* PbSnTeSe [P21/m], +1.2% shear strain between [100] and [010]: r2SCAN energy relative to the unstrained cell 0.415 meV/atom, shear stress 0.358 GPa
* Ti3Fe6InGa2 [Immm]: PBEsol density 8.169 g/cm³, mean distance to the nearest neighbour 2.472 Å, lattice constant a 4.123 Å, lattice constant b 5.841 Å, lattice constant c 12.37 Å, mean distance from In to its 8 nearest neighbours 2.588 Å
* MnCuZn6 [P4/mmm]: LDA (VWN) density of states within about 0.2 eV of the Fermi level 0.345 states/eV per atom, spin polarisation near the Fermi level -24.75 %, largest spin moment on one atom 2.963 μB
* Er3InO [Pm-3m]: PBEsol spin polarisation near the Fermi level -93.20 %, largest spin moment on one atom 2.417 μB
* Hf2S [P63/mmc]: r2SCAN lattice constant a 3.375 Å, lattice constant c 11.71 Å, density 11.18 g/cm³, mean distance to the nearest neighbour 2.621 Å [experiment: a = 3.374, c = 11.788 Å (hexagonal), density = 11 g/cm³ (x-ray)]
* CaZnAl [F-43m]: HSE12 volume 24.4 Å³ per atom
* Ga4Al3PAs6 [R3m]: MACE-MPA-0 (machine-learned potential) lowest optical phonon at the zone centre (negative if imaginary) 34.82 cm⁻¹
* Ti2Sn3S10 [P-3m1], on the lattice of Hf2Sn3S10: HISS computed smallest direct gap 1.863 eV
* CsLiTiF6 [P312]: r2SCAN computed band gap 5.46 eV
* MgAl4 [I4/m]: MACE-MPA-0 (machine-learned potential) (remark: without LO-TO splitting) top optical phonon 259 cm⁻¹
* Ti3Ru2Cu [P4/mmm]: PET-MAD-S 1.6 (machine-learned potential) (remark: without LO-TO splitting) top optical phonon 280 cm⁻¹
* WCuAl4 [P4/mmm]: MACE-MPA-0 (machine-learned potential) (remark: without LO-TO splitting) top optical phonon 279 cm⁻¹
* La5LiS8 [I-4]: SCAN (remark: doubtful: it includes the strain energy of another functional's geometry) energy of formation -2.42 eV per atom
* RbAgO2 [Cmcm]: PBEsol energy of formation -0.72 eV per atom
* ZrTaAg [P4/nmm]: r2SCAN resistivity at 300 K 31.0 μΩ cm
* BaMgAg2V2O8 [P-3], uniaxially strained by +0.75% along [1-100]: PBEsol (remark: without LO-TO splitting) top optical phonon 868 cm⁻¹
* SrCaRh4Sn4 [Cmmm], +3% uniaxial strain along [001]: PET-OMAD-S (machine-learned potential) energy relative to the unstrained cell 5.353 meV/atom, uniaxial stress, positive in tension 2.369 GPa
* Mg3Al2O6 [R3m]: GAM (remark: doubtful: it includes the strain energy of another functional's geometry) energy of formation -2.24 eV per atom
* BeZnGe2As4 [I-4], uniaxially strained by +1% along [110]: r2SCAN (remark: without LO-TO splitting) top optical phonon 502 cm⁻¹
* lithium indium selenide (LiInSe2) [P-4m2]: r2SCAN volume 26.1 Å³ per atom
* InAl4P5 [R3m]: HSE06 computed band gap 1.80 eV
* Ga4N3As [P3m1], (10-10)-plane biaxial strain: -1.5%: r2SCAN+D3(BJ)-ATM volume 13.4 Å³ per atom
* ScTaN2O [Ima2]: PBEsol bulk modulus 230 GPa
* Sr2H2BrI [P4mm]: r2SCAN lattice constant a 4.257 Å, lattice constant c 8.054 Å, density 4.369 g/cm³, mean distance to the nearest neighbour 2.767 Å